{"formula": "K2NiF4-type dicalcium silicate", "case": "shear strain of +1.5% between the [001] and [100] directions", "xc": "hybrid DFT (HSE06)", "calculated energy band gap [eV]": 6.14}